ilmenite-type MnNiO3 was studied in MGGAC, where its net magnetization equals 0.20 Bohr magnetons per atom. Experiment gives it a saturation moment per atom of 0.14 μB (ilmenite, approximate, per formula unit).
TlSe-type GaInTe2 [I4/mcm] ((110) biaxial strain, ε = -1%) was studied in DFT (r2SCAN), where its computed energy band gap equals 0.00 eV.
BGa3N2P2 [P-4m2] was studied in rSCAN, where its computed energy band gap equals 0.61 eV.
GeHfO8Pb2 [Cmmm] was studied in r2SCAN+rVV10, where its directionally averaged hole effective mass (harmonic mean) equals 1.865 m_e.
Within DFT (PBEsol), HgBe3S2Se2 [Cmm2] is found to have a V/N of 18.1 Å3/atom.
CGe13 [I-4m2] (+2% (001) biaxial strain, out-of-plane dimension fixed) was studied in DFT (r2SCAN), where its density of states N(E) averaged over approximately E_F ± 0.4 eV equals 0.084 states/eV per atom, its E_strain equals 9.227 meV atom⁻¹ and its average in-plane stress (tensile positive) equals 3.334 GPa.
Within MACE-MPA-0 (machine-learned potential), Ag2HgOSiTe3 [Cm] is found to have a wavenumber of the lowest-lying optical phonon at the Brillouin zone centre (negative if imaginary) of 23.47 cm⁻¹.
Within PET-MAD-S 1.6 (machine-learned potential), Lu2SbTe [R3m] is found to have a formation energy of -1.27 eV per atom.
Within mBJ, C3Si2Zr [Imm2] is found to have a CBM effective mass of 0.44 m_e.
Within DFT (PBEsol), Ca6S5Se [C2/m] (-1% uniaxial strain parallel to [100]) is found to have a low-frequency dielectric constant of 11.7.
Within mTASK, Rb2Au2SeS3 [Amm2] (remark: doubtful) is found to have a directionally averaged hole effective mass (harmonic mean) of 1.128 m_e.
Within PET-OMat-S (machine-learned potential), InAl4P4Sb [R3m] (+1.5% uniaxial strain along [11-20]) is found to have an E_strain of 1.448 meV atom⁻¹ and a uniaxial stress σ (positive in tension) of 1.332 GPa.
Ga2STe [P63mc] ((0001) biaxial strain, ε = +0.8%) was studied in MACE-MPA-0+D3(BJ) (machine-learned potential), where its wavenumber of the lowest-lying optical phonon at the Brillouin zone centre (negative if imaginary) equals 21.78 cm⁻¹.
AlLaLi2O4 [I-42m] ((110) biaxial strain, ε = +0.8%) was studied in MACE-MPA-0 (machine-learned potential), where its E_strain equals 0.673 meV atom⁻¹ and its average in-plane stress (tensile positive) equals 1.154 GPa.
Within hybrid DFT (HSE06), CsRbK2CuAs2 [R3m] is found to have a formation energy of -0.34 eV per atom.
La4Ge2Br3Cl [Cm] was studied in r2SCAN+D3(BJ), where its V/N equals 32.7 Å3/atom.